Calculations on AgAuAl2O4 (space group P-6m2) with vdW-DF-C09 (remark: doubtful: it includes the strain energy of another functional's geometry) yield a formation energy per atom of -2.09 eV per atom. With GGA-PBEsol, we obtain for YbFe$_2$(10$\bar{1}$0) (space group P6$_3$/mmc, No. 194) (thickness t = 8.6 Å) an avg. NN distance r$_{NN}$ of 2.531 Å, a slab thickness between the outermost nuclei of 7.782 Å and a shortest interatomic distance of 2.311 Å. With GGA-PBEsol, we obtain for a neutral native Ca interstitial in Ca$_2$CoPt$_3$Si$_4$ (space group P$\bar{4}$m2, No. 115) (calculated in a cell of 30 atoms) a D(E) averaged from about 0.4 eV below to about 0.4 eV above E$_F$ of 0.442 states/eV per atom, a spin polarization around the Fermi energy of 0.69 % and a largest local magnetic moment (spin contribution) of 0.201 μ_B. Calculations on the (100) surface of BaAg2BiAs (space group P4/nmm) (7.0 Å film) with HSE (remark: doubtful) yield a D(E) averaged from about 0.2 eV below to about 0.2 eV above E$_F$ of 0.383 states/eV per atom. Calculations on Ca$_2$HfPbO$_6$ (space group P2$_1$/c, No. 14) with MACE-MPA-0 (machine-learned potential) yield a lowest zone-centre optic mode frequency (negative when imaginary) of 67.10 cm-1. Calculations on MnN<sub>3</sub>Ra (space group Cmcm) with GGA-PBEsol yield a D(E) averaged from about 0.4 eV below to about 0.4 eV above E$_F$ of 0.437 states/eV per atom. Calculations on Ti$_2$AlC(11$\bar{2}$0) (space group R3m, No. 160) (thickness t = 7.6 Å) with GGA-PBEsol yield a surface energy γ of 2.64 J m-2. With GGA-PBEsol, we obtain for Pt$_6$NbAl$_8$ (space group P$\bar{3}$1m, No. 162) (far configuration) a D(E) averaged from about 0.4 eV below to about 0.4 eV above E$_F$ of 0.355 states/eV per atom and an E$_{int}$ of the pair (< 0 for attraction) of -0.044 eV. Calculations on TiMoC(11$\bar{2}$0) (space group R3m, No. 160) (thickness t = 6.0 Å) with HISS (remark: doubtful: it includes the strain energy of another functional's geometry) yield a surface energy γ of 3.34 J m-2. With HSE, we obtain for a Pb-on-Ga substitution in SrIrGaO$_6$ (space group P312, No. 149) (on 1 of 6 sublattice sites) (remark: doubtful: this method may have relaxed the cell to another structure than the given one) a D(E) averaged from about 0.4 eV below to about 0.4 eV above E$_F$ of 0.301 states/eV per atom. Calculations on Hg6ZnCdTe8 (space group P1) with r²SCAN yield a formation energy per atom of -0.28 eV per atom. Calculations on IrCo(10$\bar{1}$1) (space group R$\bar{3}$m, No. 166) (thickness t = 9.1 Å) with HSE (remark: doubtful: the cells may be in different spin or electronic states, so their differences needn't come from the stated change) yield a WF of 4.81 eV. Calculations on Au$_3$InSb$_2$(100) (space group I4/mmm, No. 139) (thickness t = 4.0 Å) with r²SCAN+SOC (remark: doubtful) yield a WF of 4.91 eV. Calculations on AuZn$_2$Ga(110) (space group P4/mmm, No. 123) (thickness t = 12.3 Å) with WC (remark: doubtful: it includes the strain energy of another functional's geometry) yield a surface energy γ of 0.58 J m-2. Calculations on Ti$_2$In$_2$N(10$\bar{1}$1) (space group R$\bar{3}$m, No. 166) (thickness t = 10.8 Å) with HSE (remark: doubtful: it includes the strain energy of another functional's geometry) yield a surface energy γ of 1.64 J m-2. Calculations on MoIr$_3$Al$_2$ (space group P4/mmm, No. 123) with GGA-PBEsol yield a D(E) averaged from about 0.2 eV below to about 0.2 eV above E$_F$ of 0.309 states/eV per atom. Calculations on a Mg-on-Co substitution in TiCoSi (space group P$\bar{6}$2m, No. 189) (on 1 of 9 sublattice sites) with r²SCAN yield a D(E) averaged from about 0.4 eV below to about 0.4 eV above E$_F$ of 0.630 states/eV per atom. Calculations on a Ge-on-O substitution (1-fold site) in tetragonal perovskite lead titanate (on 1 of 18 sublattice sites) with r²SCAN+rVV10 yield a net spin magnetisation per cell of 2 μ_B and a largest local magnetic moment (spin contribution) of 0.484 μ_B. With HSE12, we obtain for MnAl$_2$Ge(001) (space group Cmcm, No. 63) (thickness t = 11.8 Å) (remark: doubtful) a WF of 4.02 eV. Calculations on a neutral O monovacancy (3-fold site) in Na$_4$AuCoO$_5$ (space group Cmcm, No. 63) (calculated in a cell of 44 atoms) with HSE (remark: doubtful) yield a calculated maximum gap around the Fermi energy of 1.866 eV. With HSE12, we obtain for a neutral Y monovacancy (next to 2 C and 1 N) in Y$_8$C$_3$N (space group R$\bar{3}$m, No. 166) (calculated in a cell of 24 atoms) a D(E) averaged from about 0.4 eV below to about 0.4 eV above E$_F$ of 0.447 states/eV per atom. Calculations on LaIrAl(010) (space group Pnma, No. 62) (thickness t = 6.4 Å) with HSE (remark: doubtful: it includes the strain energy of another functional's geometry) yield a surface energy γ of 1.23 J m-2. Calculations on Hf$_6$C$_3$N$_2$O(100) (space group C2/m, No. 12) (thickness t = 13.7 Å) with r²SCAN yield an avg. NN distance r$_{NN}$ of 2.213 Å, a slab thickness between the outermost nuclei of 11.55 Å and a shortest interatomic distance of 2.124 Å. With optB88-vdW, we obtain for a (001) film of Cu$_3$Sn (~10 Å thick) a calculated band gap of 0.00 eV.